Compound; Space group; Method; Result
ordered GaP0.8As0.2; Cm; DFT (PBE); "unit-cell edge length a 13.02 Å; b-axis lattice constant 3.926 Å; unit-cell edge length c 9.619 Å; density 4.247 g cm⁻³; average nearest-neighbour interatomic distance 2.392 Å; cell angle beta (conventional cell) 119.5 deg"
In3Al3As2Sb4; P3m1; r2SCAN meta-GGA; "unit-cell edge length a 4.400 Å; unit-cell edge length c 21.48 Å"